Q: What does r2SCAN give for tetragonal scheelite ErNbO4 (remark: 4f moments left out)?
A: The net magnetization is 0.00 μB/atom.

Q: What does r2SCAN give for NaCl-type SZr?
A: The net magnetization is 0.00 μB/atom.

Q: What does r2SCAN give for ordered Ba0.5Sr0.5BeSi (P-6m2)?
A: The net magnetization is 0.00 μB/atom.

Q: What does r2SCAN give for B4MgMn (Pbam)?
A: The net magnetization is 0.00 μB/atom.